Calculated properties

| compound | symmetry | method | result |
|---|---|---|---|
| cubic perovskite KNiF3 | - | r²SCAN | average volume per atom 13 Å³ per atom |
| tetragonal Hf2NbN2 | No. 139 | r²SCAN | magnetization M 0.0 μB/atom |
| cubic LiPtAl2 | No. 225 | the RPA on formation and cohesion (on PBE's orbitals) | formation energy from exact exchange plus RPA correlation (EXX+RPA) -0.85 eV per atom |
| Rb2AgFeCl6 | R-3m | r2SCAN+rVV10 | ΔE_f -1.6 eV per atom |